Computed values

## SrPtSn₂ in Cmcm
r2SCAN meta-GGA results
mean Bader basin volume (Sr): 20.3 Å³
mean Bader basin volume (Pt): 28.4 Å³
mean Bader basin volume (Sn): 28.2 Å³